| Crystal | Symmetry | Method | Volume per atom [Å³ per atom] |
|---|---|---|---|
| KAl3Si3O12H2 | #9 | r2SCAN | 11 |